Simulation summary

| Crystal | Method | Remark | Dissociation energy at 0 K [eV] |
|---|---|---|---|
| the gas-phase dissociation SiHF3⁻ → SiF3 + H⁻ | ωB97M-V//ωB97X-D3(BJ) | not checked against measurements; the ion is at best metastable | 2.78 |